First-principles data

crystal  space group  theory  shear modulus (Hill average) [GPa]  Young's modulus (Hill average) [GPa]  Poisson's ratio (Hill average)  longitudinal speed of sound in a polycrystal [km/s]  transverse speed of sound in a polycrystal [km/s]  elastic Debye temperature [K]
Be2Ag4SiGeS8  Amm2  PET-MAD-S 1.6 (machine-learned potential)  27.19  71.89  0.322  4.901  2.511  311.6